First-principles data

According to r²SCAN+rVV10, the reaction O-SiH2(NHtBu)* + NH3 → O-SiH2(NH2)* + tBuNH2 (co-reactant's ligand exchange; following O-H* + SiH2(NHtBu)2 → O-SiH2(NHtBu)* + tBuNH2; the grafted Si is bonded to one O of the surface) on silanol-terminated SiO$_2$(101) in the α-cristobalite structure, α$_{OH}$ = 4.9 OH/nm² (single silanols only) (1.63 nm² slab cell) has a ZPE correction to the activation barrier, relative to the adsorbed state of -0.03 eV, a ΔE$_{ZPE}$ of the TS with respect to the separated reactants of 0.08 eV, a ZPE contribution to the adsorption energy of the precursor state before reaction of 0.11 eV and a ΔZPE of reaction (separated reactants → separated products) of 0.09 eV.
According to r²SCAN+rVV10, the reaction O-H* + MgCp2 → O-Mg(C5H5)* + CpH (first ligand exchange) on Si(100)-2×1 surface with one OH and one H per dimer and all OH groups aligned on one side of the row (periodic cell with a 1.18 nm² cross section) has a ZPE correction to the activation energy relative to the adsorbed state of -0.10 eV, a change in zero-point energy from the separated reactants to the transition state of -0.11 eV and a ΔZPE (separated reactants → separated products) of 0.00 eV.